Computed values

compound; case; functional; remark; ¹¹B Fermi contact term A_iso [MHz]; axial part b of the boron-11 hyperfine tensor (where A∥ = a + 2b) [MHz]
zinc-blende boron nitride; pair made of a C-on-B substitution and a C-on-B substitution, charge -1, spin 1/2, about C1 symmetry, nucleus: B with 4 N at 1.55 to 1.61 Å, 2.65 Å from the atom with the most spin; HSE06; "this charge is never the stable one; in a test radical the isotropic part was over 25% off the all-electron value"; 17.9; 1.94